Hf [P63/mmc], In on Hf's site at the I2 stacking fault on (0001); DFT-r2SCAN (remark: not checked against measurements); segregation energy (on the site nearest the fault plane, negative if bound) -0.394 eV
single O-for-Ni substitution (site depth 0.7 Å) in Ni-terminated δ-Ni₂Si(100), off-site relaxation of O, indices for a cell with b < a < c; r²SCAN+rVV10 on rescaled rev-vdW-DF2 geometries (remark: the same calculation in rev-vdW-DF2 missed its lab check on pure metals); segregation energy (from the like site 3.8 Å deep, negative if this site is favored) -1.90 eV
NiAl [Pm-3m], V on Ni's site at the antiphase boundary on (110), with a shift of 1/2[1-11], after sliding sideways from the ideal structure; PBEsol on r²SCAN geometries (remark: not checked against measurements; this method finds another magnetic state); segregation energy (on the site nearest the fault plane, negative if bound) -0.225 eV
cubic silicon [Fd-3m], H_i at the (111) ESF, charge state +1; r²SCAN (VASP) (remark: not checked against measurements); segregation energy (on the lowest site in or beside the fault, negative if bound) -0.055 eV
cubic indium antimonide [F-43m], He interstitial at the (111) intrinsic stacking fault, charge state 0; r²SCAN (VASP) (remark: not checked against measurements); segregation energy (on the lowest site in the fault, negative if bound) -0.106 eV
cubic silicon carbide [F-43m], substitutional Ge on the Si sublattice at an anti-phase boundary on (110), laterally displaced from the ideal structure, net charge 0 e (e > 0); DFT-r2SCAN (remark: not checked against measurements; the reference site may not be converged); segregation energy (on the site nearest the fault plane, negative if bound) -0.332 eV
cubic copper [Fm-3m], selenium on a copper site at a coherent twin boundary (CTB) on (111); DFT-r2SCAN (remark: not checked against measurements); segregation energy (on the site nearest the fault plane, negative if bound) -0.076 eV
hexagonal zinc oxide [P6₃mc], S substituting for O at the I1 intrinsic stacking fault on (0001), charge state 0; HSE06 on r²SCAN geometries (remark: not checked against measurements); segregation energy (on the site nearest the fault plane, negative if bound) -0.061 eV; segregation energy (on the lowest site near the fault, negative if bound) -0.052 eV
cubic gold [Fm-3m], substitutional In on the Au site at the maximum of the generalized stacking fault energy (GSFE) curve for 1/6[11-2] slip on the (111) plane; RPBE on r²SCAN geometries (remark: not checked against measurements); segregation energy (on the site nearest the fault plane, negative if bound) -0.052 eV
hexagonal ruthenium [P6₃/mmc], phosphorus on a ruthenium site at a coherent twin boundary (CTB) on (10-12); DFT-r2SCAN (remark: not checked against measurements; the reference site may not be converged); segregation energy (on the tighter site in the fault plane, negative if bound) -1.543 eV
Ir [Fm-3m], Li on Ir's site at the top of the slip by 1/6[11-2] on (111); PBEsol on r²SCAN geometries (remark: not checked against measurements); segregation energy (on the site nearest the fault plane, negative if bound) -0.130 eV
hexagonal zirconium [P6₃/mmc], Mo substituting for Zr at the I2 intrinsic stacking fault on (0001); DFT-r2SCAN (remark: not checked against measurements; a lower structure may be missing); segregation energy (on the site nearest the fault plane, negative if bound) -0.147 eV; segregation energy (on the lowest site near the fault, negative if bound) -0.203 eV